Computed values

Calculations on the neutral Sr(i) defect in monoclinic Sr6AuN [C2/m, #12] (32 atoms/cell) with rev-vdW-DF2 yield a DOS near EF (about ±0.4 eV) of 0.799 states/eV per atom.
With HSE, we obtain for In substituting for Sn in Ca5Sn2Sb [Fmmm] (1 in 8) a DOS near EF (about ±0.4 eV) of 0.286 states/eV per atom.
With r²SCAN, we obtain for Au substituting for Cu in IrCoCuSi [F-43m] (1 in 8) a DOS near EF (about ±0.4 eV) of 0.593 states/eV per atom.
Calculations on the Au(Ag) defect in tetragonal Y4Ag [I4/m, #87] (1 out of 5) with HSE yield a DOS near EF (about ±0.4 eV) of 1.012 states/eV per atom.
With r2SCAN+rVV10, we obtain for Co2HfCSi [Cmcm] a DOS near EF (about ±0.4 eV) of 0.688 states/eV per atom.
With HISS, we obtain for the neutral V(N) defect in tetragonal La2CoNiN [P4/mmm, #123] (30 atoms/cell) a DOS near EF (about ±0.4 eV) of 0.376 states/eV per atom.
Calculations on monoclinic Co4Pt5Cu [Cm, #8] with r²SCAN yield a DOS near EF (about ±0.4 eV) of 0.848 states/eV per atom, a spin polarization ratio near the Fermi energy of -52.56 % and a maximum local spin moment of 2.181 μ_B.
With rMGGAC, we obtain for W5Mo2C7 [P-6m2] a DOS near EF (about ±0.4 eV) of 0.147 states/eV per atom.
Calculations on the Mg(Co) defect in tetragonal Co2B [I4/mcm, #140] (1 out of 16) with GGA-PBEsol yield a DOS near EF (about ±0.4 eV) of 0.994 states/eV per atom, a spin polarization ratio near the Fermi energy of -41.30 %, a net spin magnetic moment per cell of 12.07 μ_B and a maximum local spin moment of 1.224 μ_B.
With r2SCAN-L, we obtain for trigonal Y2Pd6P3 [P31m, #157] a DOS near EF (about ±0.4 eV) of 0.446 states/eV per atom.
With GGA-PBEsol, we obtain for the Sb(Sn) defect in tetragonal SrMg6Sn2 [P4/mmm, #123] (1 out of 8) (remark: doubtful) a DOS near EF (about ±0.4 eV) of 0.386 states/eV per atom.
Calculations on the Al(Ga) defect in hexagonal PuGa3 [P63/mmc, #194] (1 out of 18) with r²SCAN (remark: not the ground state) yield a DOS near EF (about ±0.4 eV) of 0.741 states/eV per atom, a spin polarization ratio near the Fermi energy of 52.27 %, a net spin magnetic moment per cell of 30.62 μ_B and a maximum local spin moment of 5.013 μ_B.
With GGA-PBEsol, we obtain for triclinic Sc3Hf9Al22Ga2 [P1, #1] (distant pair) a DOS near EF (about ±0.4 eV) of 0.368 states/eV per atom.
Calculations on rutile VO2 [P42/mnm] with MS0 (remark: doubtful: the cell isn't fully relaxed) yield a DOS near EF (about ±0.4 eV) of 0.577 states/eV per atom, a spin polarization ratio near the Fermi energy of 99.99 % and a maximum local spin moment of 1.129 μ_B.
With r²SCAN, we obtain for the Cu(Li) defect in cubic Li3SrTa4O12 [Im-3, #204] (1 out of 6) a DOS near EF (about ±0.4 eV) of 0.142 states/eV per atom.
Calculations on the neutral V(La) defect in tetragonal ordered LaZn2Ga0.5Al1.5 [P-4m2, #115] (30 atoms/cell) with r²SCAN yield a DOS near EF (about ±0.4 eV) of 0.337 states/eV per atom.
With r²SCAN, we obtain for the neutral Cu(Ga) defect in rhombohedral Sc4Pd2CuGa [R-3m, #166] (32 atoms/cell) a DOS near EF (about ±0.4 eV) of 0.617 states/eV per atom.
With r²SCAN, we obtain for Zr substituting for Ta in α-Ta2C [P-3m1] (1 in 18) a DOS near EF (about ±0.4 eV) of 0.259 states/eV per atom.
With HSE, we obtain for rhombohedral La8AsTe4S3 [R-3m, #166] a DOS near EF (about ±0.4 eV) of 0.348 states/eV per atom.
Calculations on monoclinic PdPt3S8 [C2/m, #12] with r²SCAN yield a DOS near EF (about ±0.4 eV) of 0.561 states/eV per atom.
With GFN1-xTB (tight binding), we obtain for the Zr(Ti) defect in orthorhombic Ti2O3 [Immm, #71] (dopant: Zr, 25%) a DOS near EF (about ±0.4 eV) of 1.296 states/eV per atom.
With MS-B86bl, we obtain for tetragonal Sc2ZrAl5 [I4/mmm, #139] a DOS near EF (about ±0.4 eV) of 0.492 states/eV per atom.
With r²SCAN, we obtain for MgHfNi4 [F-43m] a DOS near EF (about ±0.4 eV) of 0.726 states/eV per atom.
Calculations on the neutral V(O) defect (3-fold site) in orthorhombic MgCoCuO4 [Imma, #74] (28 atoms/cell) with GGA-PBEsol (remark: doubtful: the moment doesn't fit the electron count, so bands are partly filled on this k-mesh) yield a DOS near EF (about ±0.4 eV) of 0.585 states/eV per atom, a spin polarization ratio near the Fermi energy of -18.75 %, a net spin magnetic moment per cell of 5.438 μ_B and a maximum local spin moment of 0.706 μ_B.
Calculations on EuAu2Ge2 [I4/mmm] with LDA+U+SOC yield a DOS near EF (about ±0.4 eV) of 0.345 states/eV per atom, a maximum local spin moment of 6.690 μ_B and a largest orbital moment magnitude on any atom of 0.040 μ_B.
Calculations on the neutral Nb(Fe) defect in tetragonal NbFe2Pd [P4/mmm, #123] (32 atoms/cell) with r²SCAN yield a DOS near EF (about ±0.4 eV) of 0.667 states/eV per atom, a spin polarization ratio near the Fermi energy of -61.98 %, a net spin magnetic moment per cell of 25.1 μ_B and a maximum local spin moment of 2.569 μ_B.
With HISS, we obtain for the Pb(Sn) defect in tetragonal La2SnGe2 [P4/mbm, #127] (1 out of 6) a DOS near EF (about ±0.4 eV) of 0.338 states/eV per atom.
Calculations on the neutral V(Hf) defect in tetragonal LaHfRh2 [P4/mmm, #123] (32 atoms/cell) with r²SCAN yield a DOS near EF (about ±0.4 eV) of 0.681 states/eV per atom.
With rSCAN, we obtain for orthorhombic ordered Mo0.5W0.5Pd2 [Pmmn, #59] a DOS near EF (about ±0.4 eV) of 0.599 states/eV per atom.
Calculations on the neutral V(Cu) defect (8-fold site) in orthorhombic YCu3Al2 [Cmmm, #65] (36 atoms/cell) with HSE yield a DOS near EF (about ±0.4 eV) of 0.333 states/eV per atom.
Calculations on F substituting for S in NbS [P3m1] (1 in 18) with HISS yield a DOS near EF (about ±0.4 eV) of 0.479 states/eV per atom.
With MS0, we obtain for monoclinic Sn2BN [P21/m, #11] a DOS near EF (about ±0.4 eV) of 0.297 states/eV per atom.